First-principles data

* Sn2TiS5Se (P3m1): GLLB-SC hole mass (harmonic mean over directions) 0.591 m_e
* Ba2ScTaO6 (Pmm2), -3% uniaxial strain along [100]: PBE (remark: doubtful) hole mass (harmonic mean over directions) 1.628 m_e
* SnSi4C5 (P3m1), +1.5% uniaxial strain along [11-20]: GFN1-xTB (tight binding) hole mass (harmonic mean over directions) 1.109 m_e, energy relative to the unstrained cell 2.768 meV/atom, uniaxial stress, positive in tension 5.038 GPa
* InGaO3 (P63/mmc): WC hole mass (harmonic mean over directions) 1.530 m_e